Calculations on orthorhombic ZrTi$_{3}$N$_{4}$ (#74) with GFN1-xTB (tight binding) yield an energy relative to the P4/mmm ordering of -71.91 meV atom⁻¹. Calculations on CsSnI2Br (Imma) (C2/m order) with SevenNet-0+D3(BJ) (machine-learned potential) yield an energy relative to the P4/mmm ordering of 0.862 meV atom⁻¹. With PET-OMat-S (machine-learned potential), we obtain for GaSc3N4 (Imma) an energy relative to the P4/mmm ordering of -1.097 meV atom⁻¹. Calculations on cubic TaNbC$_{2}$ (#227) with DFT (PBEsol) (remark: doubtful: it includes the strain energy of another functional's geometry) yield an energy relative to the P4/mmm ordering of -2.150 meV atom⁻¹. With PET-OMAD-S (machine-learned potential), we obtain for orthorhombic AlIn (#74) an energy relative to the P4/mmm ordering of 5.243 meV atom⁻¹. Calculations on orthorhombic Pb$_{4}$SSe$_{3}$ (#74) with PBE+rVV10L (remark: doubtful: it includes the strain energy of another functional's geometry) yield an energy relative to the P4/mmm ordering of -0.850 meV atom⁻¹. With PBE+D3(BJ), we obtain for orthorhombic CsPbBr$_{2}$I (#74) (C2/m ordering) (remark: doubtful: it includes the strain energy of another functional's geometry) an energy relative to the P4/mmm ordering of 1.222 meV atom⁻¹. With BLYP, we obtain for orthorhombic TeSe (#63) (remark: doubtful: it includes the strain energy of another functional's geometry) an energy relative to the P4/mmm ordering of -11.60 meV atom⁻¹. Calculations on Zr3TiN4 (Imma) with LAK (remark: doubtful: it includes the strain energy of another functional's geometry) yield an energy relative to the P4/mmm ordering of 0.449 meV atom⁻¹. With WC, we obtain for Sn3GeSe4 (I4/mmm) (remark: doubtful: it includes the strain energy of another functional's geometry) an energy relative to the P4/mmm ordering of -1.028 meV atom⁻¹. With PET-MAD-S 1.6 (machine-learned potential), we obtain for tetragonal Sc$_{2}$GaAlN$_{4}$ (#99) an energy relative to the P4/mmm ordering of -63.84 meV atom⁻¹. With r2SCAN meta-GGA, we obtain for rhombohedral ZrNbN$_{2}$ (#166) (remark: doubtful) an energy relative to the P4/mmm ordering of -25.73 meV atom⁻¹.